When orthorhombic LaYTiO5 (space group Pnma) is calculated with DFT (r2SCAN), the density is 5.12 g/cm³, the energy above competing phases is 13 meV/atom and the cohesive energy is 7.07 eV/atom. When Co2Zn3 (space group I4/mmm) is calculated with optB86b-vdW, the volume is 12.1 Å³/atom. We ran hybrid DFT (HSE06) on rhombohedral Rb2ScSbSe4 (space group R-3m) and found that its theoretical band gap is 1.50 eV. We ran r2SCAN+U+rVV10 on FeO(OH)·H2O (space group P1) and found that its density is 3.21 g/cm³ and its energy above competing phases is 109 meV/atom. In experiments on Fe(OH)3 (monoclinic), the density is 3.12 g/cm³ (298 K). When orthorhombic Ba10Ni5O17 (space group Immm) is calculated with DFT (r2SCAN), the formation energy is -2.23 eV/atom. When Co2TiIn (space group P63/mmc) is calculated with PBEsol+DMFT at 600 K with a fixed double counting, the magnetic ions' share of the states at the poorer edge of the gap by DMFT, taken as 0 if there is no gap or a wide band sets it is 0.00 %. When tetragonal Au4O5Te (space group I-4m2) is calculated with DFT (r2SCAN), the shear modulus is 39 GPa and the Young's modulus is 102 GPa. We ran r2SCAN+rVV10 on monoclinic RhAs4 (space group C2/c) and found that its formation energy is -0.26 eV/atom. We ran DFT (r2SCAN) on rhombohedral ScIn3O6 (space group R3) and found that its volume is 12.5 Å³/atom. When orthorhombic RhC2O5 (space group Pbam) is calculated with r2SCAN+rVV10, the formation energy is -1.09 eV/atom. We ran DFT (r2SCAN) on orthorhombic LiAg2VO4 (space group C222_1) and found that its volume is 13.6 Å³/atom. When trigonal ZnGaN2 (space group P-3m1) is calculated with DFT (r2SCAN), the net magnetic moment is 0.00 μB/atom. When monoclinic CuCoB2O5 (space group P2_1/c) is calculated with r2SCAN+U, the formation energy is -1.93 eV/atom. We ran DFT (r2SCAN) on rhombohedral Ta2W3Mo2 (space group R-3m) and found that its shear modulus is 120 GPa and its Young's modulus is 313 GPa. We ran DFT (r2SCAN) on the (001) surface of Sr4Y4Mn2Fe3Zr3O24 (space group P21/c) and found that its surface energy is 1.16 J/m2. When monoclinic B2SeS2 (space group C2) is calculated with r2SCAN+rVV10, the volume is 18.1 Å³/atom. When triclinic MnFe2IrO6 (space group P1) is calculated with hybrid DFT (HSE06), the theoretical band gap is 1.63 eV. When trigonal Co2NiGa3 (space group P-3m1) is calculated with DFT (r2SCAN), the gain of a spin spiral over the lowest collinear order is 0.0 meV per magnetic atom, the twist of the spin spiral is 0 ° per nm, the angle from collinear of the spiral's nearest spins that turn is 0.00 ° and the share of a twist's cost that competing couplings take away is 20 %. We ran r2SCAN+U on tetragonal SrCa2CuFe2O7 (space group P4/mmm) and found that its density is 4.81 g/cm³ and its energy above competing phases is 12 meV/atom. When CrS (space group P21/c) is calculated with DFT (r2SCAN), the density is 4.14 g/cm³, the energy above competing phases is 12 meV/atom and the cohesive energy is 4.10 eV/atom. As measured, CrS (phase not stated) has a density of 3.97 g/cm³ (powder) and a cohesive energy of 824 kJ/mol (heats of formation). We ran hybrid DFT (HSE06) on tetragonal FeBeSi (space group I4mm) and found that its theoretical least direct gap is 2.09 eV. When monoclinic Ga3Bi5 (space group P2_1/m) is calculated with r2SCAN+rVV10, the density is 8.95 g/cm³, the energy above competing phases is 63 meV/atom, the cohesive energy is 2.67 eV/atom and the states at Fermi level is 0.26 per eV per atom. When Zn2In2Se5 (space group I-4) is calculated with r2SCAN+rVV10, the volume is 25.8 Å³/atom. When monoclinic Nb2Mn4Ga3C3 (space group C2/m) is calculated with DFT (r2SCAN), the formation energy is -0.28 eV/atom.